First-principles data

Crystal  Space group  Case  Method  Remark  Result
reaction Mo(CH2CHCH2)Cp(CO)* → MoCp(CO)* + CH2CHCH2* on Mo(321)  -  -  optB88-vdW//rev-vdW-DF2  the same calculation in rev-vdW-DF2 missed its lab check  activation energy from the adsorbed reactant 0.45 eV
ε1-tricopper germanide  Pmmn, orthorhombic  r²SCAN geometry, a < c < b setting  PBEsol + Boltzmann transport with a constant mean free path  not checked against measurements  transverse orbital magnetoresistance Δρ/ρ at Bλ = 100 T nm (averaged over three axes) 2.3 %; transverse orbital magnetoresistance Δρ/ρ at Bλ = 1000 T nm (averaged over three axes) 43 %; ordinary (orbital) longitudinal magnetoresistance averaged over three axes at a field–mean-free-path product of 100 T nm 1.2 %; ordinary (orbital) longitudinal magnetoresistance averaged over three axes at a field–mean-free-path product of 1000 T nm 21 %
CoSi2  Fm-3m  free-standing 1.23 nm thick (111) film, 12 atomic layers, both faces Si-terminated and cut 0.77 Å above the next Co layer, with 8.2 O atoms/nm² adsorbed in an ordered layer on the top face  PBEsol on rescaled r²SCAN geometries  this method missed its lab check on elements' work functions  average work function of the top and bottom surfaces 6.01 eV
wurtzite-structure ZnO with 4.17% of its cation sites occupied by Be  -  no applied stress, one quasirandom Zn46Be2O48 supercell, single-domain homogeneous reversal by way of the h-BN-type structure  r2SCAN meta-GGA  not checked against measurements  polarization reversal barrier 137.2 meV per formula unit; ΔE between final and initial polarization states, E_final − E_initial, with dopants kept on their original sites 0.0 meV per formula unit; half the switched polarization along c 86.4 μC/cm2
amorphous In-Ga-Zn oxide (In:Ga:Zn = 3:1:2)  -  O atom (bonded to 1 In, 1 Ga and 1 Zn; 3.53 Å from the defect) at interstitial H (charge +1; as a hydroxyl; nearest metals Zn at 2.4 Å, In at 2.5 Å, In at 2.7 Å, Ga at 3.0 Å and In at 3.0 Å)  r2SCAN meta-GGA  not checked against measurements; a learned potential made the glass; without the cell's charged background, about 0.2 eV higher per unit of positive charge; with the core hole its sign may differ  O 1s binding energy shift in the initial-state approximation, relative to the O mean in the pristine film -0.14 eV; initial-state O 1s core-level binding energy shift relative to the same atom in the defect-free structure 0.20 eV
an interstitial O2 molecule in amorphous In-Ga-Zn oxide (In:Ga:Zn = 1:1:4)  -  at a site beside a void where it rests at charge 0 as a triplet O2 molecule, with O bonded to no metal, and O bonded to Zn at 2.30 Å  r2SCAN meta-GGA  a learned potential made the glass; not checked against measurements, and a related check on crystals missed; one site in one model; includes a lasting rearrangement of the glass  effective two-electron correlation energy (U_eff) 0.29 eV
the reaction (CH3)2NNH2* → N(CH3)2* + NH2* on Ir(111)  -  -  optB88-vdW//rev-vdW-DF2  the same calculation in rev-vdW-DF2 missed its lab check  activation energy from the adsorbed reactant 0.17 eV; apparent activation energy relative to the gas-phase reactant -1.66 eV
reaction AlCl3(cr) = AlCl3(g)  -  2-formula-unit primitive cell of the layered C2/m crystal  rev-vdW-DF2  this method missed its lab check on differences between like compounds  zero-point energy change on sublimation -3.8 kJ/mol
isolated Zn⁰–Rh⁰ atom pair  -  ΔE = E_pair − ΣE_atom, lowest electronic state identified  scalar-relativistic CCSD(T)  not checked against measurements  E_int at R = 0.6 Å 1079.2 eV; E_int at R = 0.7 Å 598.8 eV; E_int at R = 0.8 Å 355.0 eV; E_int at R = 0.9 Å 219.5 eV; E_int at R = 1 Å 138.0 eV; E_int at R = 1.1 Å 87.22 eV
monoclinic HfO2  P21/c  interstitial Ta, charge +2, spin 1/2, about C1 symmetry, nucleus: O with 3 Hf at 2.11 to 2.32 Å and 1 Ta at 2.19 Å, 2.19 Å from the atom with the most spin  PBEsol on HSE06 geometries  -  isotropic hyperfine interaction with the oxygen-17 nucleus -2.29 MHz; b(¹⁷O) in A∥ = a + 2b -2.98 MHz; net unpaired spin inside the atomic Voronoi polyhedron 0.036 electrons
the reaction RhO(Cp)* → RhO* + (Cp)* on Rh(211)  -  -  rev-vdW-DF2  the saddle has no imaginary mode on a rigid slab  breaking Rh-C bond distance at the TS 3.51 angstrom; net atomic Bader charges summed over the adsorbate in the transition state -0.63 e; ΔZPE‡ (forward) 0.00 eV
the reaction ScCp2Cl* + Al(C2H5)2* → ScCp2* + Al(C2H5)2Cl* on Al/Sc-terminated Al3Sc(111)  -  -  RPBE//rev-vdW-DF2  this method puts whole depositions too far uphill  reaction energy with each species adsorbed separately 0.54 eV
Si-O bond cleavage in Si(OH)3-OH by HF in aqueous solution  -  no further explicit waters, etchant at 1 mol/L, an alternative to the lowest path found, associative path  ωB97M-V/C-PCM//B3LYP-D4  this method missed its lab check  Gibbs energy of activation at 25 °C taken as the largest increase from the reactants or any preceding minimum 100.3 kJ/mol
YAl3N4  Cm, monoclinic  titanium dopant on an yttrium site, alloy with ordered site occupancies, growth conditions best suited to forming the defect, μ_Ti − μ_Ti(elemental) = -1.06 eV, μ_Y − μ_Y(elemental) = -1.08 eV  r²SCAN with HSE06 band edges + a polaron self-interaction correction  the host itself is unstable; the chemical potentials are unsure; not checked against measurements  energy of formation for net charge 0 with the electron chemical potential at the VBM -0.90 eV
(2×2)-O_hcp/Ru(0001) at θ_O = 0.25  -  Si atom (bonded to 4 Cl) of intact adsorbed SiCl4, adsorbed at a surface density of 0.99 × 10¹⁴ per cm²  r²SCAN ΔSCF on r²SCAN+rVV10 geometries  its lab check passed, but had no case like this; at best metastable, as a reacted form is lower  Fermi-referenced Si 2p3/2 XPS binding energy calibrated to a single measured peak 103.43 eV
Pt/a-SiO2/Pt junction with (111)-oriented electrodes  -  Pt atom (bonded to 12 Pt at 2.73 to 2.85 Å; 4.5 Å into the electrode from the electrode's outer plane) in a stack  LAK ΔSCF on r²SCAN geometries  atoms' shifts narrowly missed their lab check; one small model of the interface; the stack has a lower, rebuilt form  XPS binding-energy shift of Pt 4f referenced to the average line in the electrode's interior 0.01 eV
surface reaction SiIN(C(CH3)(NCH(CH3)2))(CH(CH3)2)(ads) → SiN(C(CH3)(NCH(CH3)2))(CH(CH3)2)(ads) + I(ads) on NiSi2(111) (Si termination)  -  -  harmonic transition-state theory on rev-vdW-DF2  this method missed its lab check on barriers  base-10 logarithm of the forward reaction rate constant in s⁻¹ at 200 °C 9.6; base-10 logarithm of the forward reaction rate constant in s⁻¹ at 300 °C 10.1; base-10 logarithm of the forward reaction rate constant in s⁻¹ at 400 °C 10.5; log10(k_rev/s⁻¹) at 300 °C, per site at unit coverages 8.0
the aqueous cleavage of the B-O bond of B(OH)2-OB(OH)2 (a cluster model of B2O3) by water  -  3 further explicit waters, in pure water, an alternative to the lowest path found, associative path  ωB97M-V/SMD//B3LYP-D4  this method missed its lab check  Gibbs energy of activation at 25 °C taken as the largest increase from the reactants or any preceding minimum 49.2 kJ/mol
bixbyite In2O3  Ia-3  F on O's site next to a vacancy of O, charge +1  r2SCAN meta-GGA  -  Bader charge of one O atom 3.4 Å from the defect center -1.28 e; Bader charge of one In atom 3.7 Å from the defect center 1.95 e; Bader charge of one In atom 3.9 Å from the defect center 1.69 e; Bader charge of one O atom 4.0 Å from the defect center -1.28 e; Bader charge of one O atom 4.2 Å from the defect center -1.27 e; Bader charge of one O atom 4.4 Å from the defect center -1.27 e
reaction Ni(EtCp)* → Ni(cyclo[C(CHCH3)CHCHCHCH])* + H* on Al/Ni-terminated NiAl(110)  -  -  harmonic transition-state theory on rev-vdW-DF2  this method missed its lab check on barriers  base-10 logarithm of the forward reaction rate constant in s⁻¹ at 200 °C 3.7; base-10 logarithm of the forward reaction rate constant in s⁻¹ at 300 °C 5.3; base-10 logarithm of the forward reaction rate constant in s⁻¹ at 400 °C 6.5; log10(k_rev/s⁻¹) at 300 °C, per site at unit coverages 10.0
a free-standing (110) film of 8 cation layers cut from polar orthorhombic (Pca21) Hf0.5Zr0.5O2  -  polar axis c, Hf and Zr in alternate planes, at -3% biaxial strain, bare  r²SCAN+rVV10  the same calculation in HSE06 missed its lab check; it may have no barrier to the lower form; only metastable; the k-mesh can miss a band edge  ionisation energy I from bulk E_v (mean of top and bottom faces) 6.14 eV
Mn at the coincidence interface of Rh(111) with O-terminated α-quartz SiO2(0001)  -  most stable interstitial site, one solute atom per 0.81 nm², matched at 13:4 surface cells, rotated by 13.9°, SiO2 strained by -1.5% and -1.5%  r2SCAN meta-GGA  not checked against measurements; an idealized interface, with no sites tried inside the SiO2  segregation energy relative to a substitutional site in bulk Rh (negative = favorable segregation) -0.87 eV
gas-phase reaction PH2(NCO) → PH + HNCO  -  -  transition-state theory on ωB97M-V//PBE0-D3(BJ)  not checked against measurements; the products need a change of spin  log10(k∞/s⁻¹) at 200 °C -16.2; log10(k∞/s⁻¹) at 300 °C -10.9; log10(k∞/s⁻¹) at 400 °C -7.2
isolated O⁰–Lu⁰ atom pair  -  unrestricted formalism, lowest electronic state obtained  scalar-relativistic r²SCAN  -  difference between the numbers of majority- and minority-spin electrons at 1.1 Å 1; difference between the numbers of majority- and minority-spin electrons at 1.2 Å 1; difference between the numbers of majority- and minority-spin electrons at 1.3 Å 1; difference between the numbers of majority- and minority-spin electrons at 1.4 Å 1; difference between the numbers of majority- and minority-spin electrons at 1.5 Å 1